Computed values

Si-Si bond cleavage in SiH₂(OH)-SiH₃ (a cluster model of silicon) by NH₂O⁻ in aqueous solution, 1 M etchant, 3 more waters treated explicitly, associative channel / DLPNO-CCSD(T)/CBS//B3LYP-D4 plus ωB97M-V/SMD solvation (remark: this method missed its lab check) / Gibbs free energy of the reactant complex relative to the separated reactants at 25 °C: -19.1 kJ mol⁻¹ / Gibbs free energy change at 25 °C from the separated reactants to transition state 1 (Si-O bond-forming step): 12.8 kJ mol⁻¹ / Gibbs free energy at 25 °C of adduct intermediate Int1 referenced to the infinitely separated reactants: -11.4 kJ mol⁻¹ / Gibbs free energy of TS2 (Si–Si bond cleavage) relative to the separated reactants at 25 °C: 13.6 kJ mol⁻¹ / ΔG of the second intermediate vs. separated reactants (bond broken, new group bound to the center, 25 °C): -5.1 kJ mol⁻¹ / ΔG(TS3, H transfer) vs. separated reactants at 25 °C: -1.7 kJ mol⁻¹
aqueous oxidation of the Ge-H bond of GeH₃-H by H₂O₂ with F⁻, 3 more explicit waters, c(etchant) = 1 mol/L, etchant preassembled, oxidation in one step / ωB97M-V/SMD//B3LYP-D4 (remark: this method missed its lab check) / Gibbs free energy of the reactant complex relative to the separated reactants at 25 °C: 19.3 kJ mol⁻¹ / relative free energy of the product complex (PC) at 25 °C, with the sum of the isolated reactants set to zero: -337.2 kJ mol⁻¹